Computed values

* FeRu (R3̄m): PET-OMat-S (machine-learned potential) (remark: not the ground state) volume per atom 13 A^3/atom
* CdO₂Sn (P4/mmm): DFT-PBEsol average DOS within approximately ±0.2 eV of the Fermi level 0.132 states/eV per atom
* CuF₂MnO₂ (P2₁/c): PBE+U volume per atom 11 A^3/atom
* NiSiV (P6̄2m): DFT-PBE (remark: not the ground state) volume per atom 12 A^3/atom
* CoNiPd (I4mm): DFT-PBEsol volume per atom 12 A^3/atom
* Nb₂O₅ (Pbam), +1.5% biaxial strain in the (001) plane, other dimensions held: hybrid DFT (HSE06) calculated smallest direct gap 3.950 eV; vs lab value: unstrained Nb2O5 (orthorhombic, Pbam): band gap = 3.5 eV
* cubic perovskite RbZnF3 (Pm-3m), -1% biaxial strain in the (110) plane: GW (G₀W₀@LDA) calculated VBM–CBM gap 7.6 eV
* GeSiO4 (Fmmm), at 8 GPa: DFT (r2SCAN) lattice parameter a 5.353 Å, lattice constant b 12.47 Å, lattice constant c 13.04 Å, volumetric mass density 2.514 g/cm3, mean NN distance 1.614 Å, shortest O–X distance (X in the first shell) 1.583 Å
* rutile HfO₂ (P4₂/mnm): hybrid DFT (HSE06) calculated VBM–CBM gap 5.6 eV; vs lab value: HfO2 (phase not stated): band gap = 5.6 eV
* Ag₄NbSc₂Ta (Pmm2): DFT-PBEsol formation energy from the elements 0.1 eV/atom
* Ag2IBr (P4/nmm): DFT-PBE minimum optical phonon frequency ω_min at the Γ point (imaginary modes negative) 18.61 1/cm
* Ba₃O₉Ti₂Zr (P4mm), +1.5% biaxial strain in the (001) plane: PET-OMAD-S (machine-learned potential) volume per atom 14 A^3/atom
* spinel O₄SiZn₂: DFT-PBEsol minimum optical phonon frequency ω_min at the Γ point (imaginary modes negative) 94.63 1/cm, average high-frequency dielectric constant 3.976, orientationally averaged refractive index in the long-wavelength limit 1.994, birefringence Δn (n_e − n_o) 0.000; vs lab value: O4SiZn2 (willemite): refractive index = 1.691 (natural mineral); O4SiZn2 (β): size of the birefringence = 0.009 (at 589 nm)
* InGaAlN3 (P21): DFT-PBEsol lattice parameter a 5.662 Å, lattice constant b 5.274 Å, lattice constant c 5.667 Å, volumetric mass density 5.739 g/cm3, mean NN distance 1.944 Å, β (conventional cell) 119.9 °
* BaO₃Si (Amm2): DFT-PBE formation energy from the elements -2.6 eV/atom; vs lab value: BaO3Si (P212121): formation enthalpy = -1623.6 kJ/mol (298 K)
* InAg3Li4S4 (P-43m): DFT (LDA) electron band mass 0.54 m₀
* BaIn₆Zr (P4/mmm): revPBE calculated VBM–CBM gap 0.0 eV
* ordered Cd₀.₅Zn₀.₅S (P4̄m2): DFT-PBEsol single-crystal elastic constant C33 92.83 GPa, single-crystal elastic constant C44 34.29 GPa, polycrystalline Poisson's ratio ν (Hill average) 0.344, longitudinal acoustic velocity (polycrystalline average) 4.718 km/s, transverse elastic wave velocity in the polycrystal 2.301 km/s, θ_D from the mean sound velocity 275.6 K
* ScY2Al2N5 (R3m): SevenNet-l3i5 (machine-learned potential) minimum optical phonon frequency ω_min at the Γ point (imaginary modes negative) 40.01 1/cm
* BGa₅N₆ (R3): DFT-PBEsol hole effective mass m_h* harmonically averaged over directions 0.561 m₀
* ordered GeS₀.₅Se₀.₅ (Pmn2₁), +2.4% biaxial strain in the (010) plane: rev-vdW-DF2 (remark: doubtful) hole effective mass m_h* harmonically averaged over directions 1.333 m₀
* Mg2ZrTiO6 (P4/mmm), at 5 GPa, started as P4/mmm: DFT (LDA) calculated smallest direct gap 1.105 eV
* ordered In₀.₅Al₀.₅Sb (P4̄m2), +0.8% uniaxial strain along [001]: PBE+D4 electron band mass 0.04 m₀
* HfSe₂Te₂W (P6̄m2), -2% uniaxial strain along [11-20]: PBE+D3(BJ) average DOS within approximately ±0.2 eV of the Fermi level 0.538 states/eV per atom, strain-induced change in total energy 1.630 meV per atom, tension-positive uniaxial stress -1.280 GPa
* CoNi₃Si₆Ti₂ (Amm2), +2% uniaxial strain along [001]: DFT-PBE average DOS within approximately ±0.4 eV of the Fermi level 0.319 states/eV per atom
* LiS₃Sb (R3c): PET-OMAD-S+D3(BJ) (machine-learned potential) formation energy from the elements -0.5 eV/atom
* O₅SnW (Amm2): DFT-PBEsol volume per atom 14 A^3/atom
* AlGaO₃ (R3c): DFT-PBEsol (remark: doubtful: it includes the strain energy of another functional's geometry) formation energy from the elements -2.5 eV/atom
* BaCaO₆Ti₂ (Pm): DFT (r2SCAN) calculated VBM–CBM gap 2.5 eV
* AsHLi₄ (I4₁/a), -2.25% uniaxial strain along [001], other dimensions held: PW91 calculated smallest direct gap 1.439 eV
* ordered Sn₀.₄₃₇₅Ge₀.₁₂₅Si₀.₄₃₇₅ (P3m1): DFT-PBEsol average DOS within approximately ±0.4 eV of the Fermi level 0.173 states/eV per atom
* HfZrO4 (P4/nbm): DFT-PBEsol volume per atom 11 A^3/atom